DFT results

When Al2GeO5 (space group Cmcm) is calculated with HSE06 hybrid DFT, the calculated band-gap energy is 6.11 eV.
When the neutral point defect Vac_Cu (7-fold site) in Ca3Cu7Ga2 (space group C2/m, #12) (36 atoms/cell) is calculated with GGA-PBEsol, the density of electronic states g(E) within roughly 0.4 eV on either side of the Fermi level is 0.469 states/eV per atom.
When Pt5Se2S2 (space group Pc) is calculated with r²SCAN+SOC, the density of electronic states g(E) within roughly 0.4 eV on either side of the Fermi level is 0.296 states/eV per atom.
We ran r2SCAN meta-GGA on the (11-20) surface of Hf3TiP4 (space group P3m1) (7.2 Å film) and found that its surface energy σ is 1.79 J/m².
When the (001) facet of Rh2In9 (space group P21/c, #14) (film thickness 4.8 Å) is calculated with r2SCAN meta-GGA, the density of electronic states g(E) within roughly 0.2 eV on either side of the Fermi level is 0.539 states/eV per atom.
When IrCo2Al4 (space group R-3m, #166) is calculated with vdW-DF, the atomic volume is 14.3 Å^3/atom.
When the neutral point defect Vac_Mg in MgRh3B (space group Amm2, #38) (30 atoms/cell) is calculated with MS-PBEl, the density of electronic states g(E) within roughly 0.4 eV on either side of the Fermi level is 0.669 states/eV per atom.
When Sb substituting for Se (next to 4 Zn) in CdZn3Se4 (space group P-4m2) (1 in 16) is calculated with r2SCAN meta-GGA (remark: doubtful: the k-mesh, or the interpolation on it, may be too coarse), the net spin magnetization integrated over the cell is 0.333 μ_B and the maximum local spin moment is 0.085 μ_B.
When the point defect Zn_Au (11-fold site) in Au2CuSn (space group R3m, #160) (12.5% Zn substitution) is calculated with r²SCAN+SOC, the density of electronic states g(E) within roughly 0.4 eV on either side of the Fermi level is 0.331 states/eV per atom.
When the (101) surface of Hf4NiAl (space group P4/mcc) (6.1 Å film) is calculated with HSE06 hybrid DFT, the work function φ is 3.80 eV.
When the neutral point defect Vac_Ni (next to 4 Ni and 8 Pt) in NiPt (space group C2/m, #12) (32 atoms/cell) is calculated with HSE06 hybrid DFT (remark: doubtful: the run may have ended in a false, metastable or unconverged electronic or spin state), the density of electronic states g(E) within roughly 0.4 eV on either side of the Fermi level is 0.391 states/eV per atom, the spin polarization around the Fermi energy is -26.51 %, the net spin magnetization integrated over the cell is 19.63 μ_B and the maximum local spin moment is 1.331 μ_B.
When the point defect Ag_Ir (site 2 of 2) in WFeIr6 (space group P4/mmm, #123) (site fraction 1/24) is calculated with r2SCAN meta-GGA, the density of electronic states g(E) within roughly 0.4 eV on either side of the Fermi level is 0.591 states/eV per atom, the net spin magnetization integrated over the cell is 0.000 μ_B and the maximum local spin moment is 3.441 μ_B.
When Pb2SrCaTe4 (space group P2/m, #10) is calculated with HSE06 hybrid DFT, the hole effective mass (harmonic mean over directions) is 0.324 mₑ.
We ran PBEsol+DMFT on the point defect Se_S (site 1 of 4) in WVS4 (space group P-3m1, #164) (site fraction 1/24) and found that its largest lasting magnetic moment of any d shell in the paramagnetic regime is 0.525 μ_B and its maximum instantaneous local moment of a d shell is 1.828 μ_B.
We ran GGA-PBEsol on the point defect Sn_Pb in LaPdPb (space group P31m, #157) (site fraction 1/9) and found that its density of electronic states g(E) within roughly 0.4 eV on either side of the Fermi level is 0.422 states/eV per atom.
We ran HSE06 hybrid DFT on the point defect Si_P (site 4 of 4) in In2Ga3P4Sb (space group Cm, #8) (site fraction 1/12) and found that its calculated largest spacing between adjacent energy levels near the Fermi level is 0.612 eV and its calculated HOMO-LUMO gap is 0.000 eV.
When Be2CuGaS4 (space group I-42m, #121) is calculated with HSE06 hybrid DFT, the calculated largest spacing between adjacent energy levels near the Fermi level is 3.442 eV and the calculated HOMO-LUMO gap is 3.442 eV.
We ran HSEsol+SOC on the (110) surface of Ta5Ru (space group P4/mmm) (9.1 Å film) (remark: doubtful: it includes the strain energy of another functional's geometry) and found that its surface energy σ is 3.03 J/m².
We ran RPA@r²SCAN on Li2HfZr3N6 (space group Cm, #8) and found that its mixing enthalpy with respect to P-3m1 LiHf2N3 and P-3m1 LiZr2N3 is 6.664 meV/atom.
When the (101) facet of VSn2 (space group I4/mcm, #140) (film thickness 6.2 Å) is calculated with r2SCAN meta-GGA, the surface energy σ is 0.82 J/m².
When the (010) facet of LiVTiSe4 (space group Cm, #8) (film thickness 3.5 Å) is calculated with r2SCAN meta-GGA, the valence band maximum below the vacuum level is 5.79 eV.
When the neutral point defect As_Pd (site 2 of 3) in La2Pd4As3P (space group P-4m2, #115) (40 atoms/cell) is calculated with r2SCAN meta-GGA, the mean outward displacement of first-shell atoms from the defect site is 0.200 Å and the maximum host-atom displacement is 0.397 Å.
We ran r²SCAN+D3(BJ) on the (100) surface of Sc6AlN7 (space group C2/m) (9.8 Å film) and found that its CBM depth below vacuum is 2.58 eV.
We ran GGA-PBEsol on the point defect Pd_Ni in Mo7Ni (space group Im-3m, #229) (site fraction 1/4) and found that its lattice constant a is 6.200 Å, its mean dopant–neighbour distance over the 8 closest atoms is 2.739 Å and its change in average atomic volume is 0.754 %.
When the neutral point defect Li_Mn in LiZrMn2Se6 (space group P-3m1, #164) (pure-element reservoirs, 30-atom supercell) is calculated with r²SCAN+rVV10, the defect formation enthalpy ΔH_f is 0.72 eV.
When the (010) facet of AcHO2 (space group P21/m, #11) (film thickness 12.2 Å) is calculated with HSE06 hybrid DFT, the calculated smallest valence-to-conduction band gap at the same k-point is 3.929 eV.
When As substituting for N (site 1 of 4) in Y3Sc5N8 (space group C2/m) (1 in 16) is calculated with r2SCAN meta-GGA, the lattice constant a is 21.80 Å, the b lattice parameter is 3.349 Å, the lattice parameter c is 5.810 Å, the mean dopant–neighbour distance over the 6 closest atoms is 2.523 Å and the change in average atomic volume is 4.664 %.
When As substituting for N (site 2 of 2) in In3NP2 (space group Cm) (1 in 6) is calculated with HSE06 hybrid DFT, the energy of substitution is -1.30 eV.
When the (100) facet of CaHfIr (space group P4/nmm, #129) (film thickness 9.0 Å) is calculated with r²SCAN+SOC, the density of electronic states g(E) within roughly 0.2 eV on either side of the Fermi level is 0.855 states/eV per atom.
When Zr5Sn3Si (space group P63/mcm) is calculated with HSE06 hybrid DFT, the density of electronic states g(E) within roughly 0.4 eV on either side of the Fermi level is 0.457 states/eV per atom.
When the point defect Ru_In in InTe (space group Fm-3m, #225) (site fraction 1/16) is calculated with r2SCAN meta-GGA, the lattice constant a is 6.192 Å, the mean dopant–neighbour distance over the 6 closest atoms is 2.733 Å and the change in average atomic volume is -1.704 %.
We ran HSE06 hybrid DFT on the neutral point defect Vac_Ba in Ba2CuSi2O7 (space group C2/c, #15) (24 atoms/cell) and found that its calculated largest spacing between adjacent energy levels near the Fermi level is 3.924 eV, its calculated HOMO-LUMO gap is 1.364 eV, its net spin magnetization integrated over the cell is 0.000 μ_B and its maximum local spin moment is 0.000 μ_B.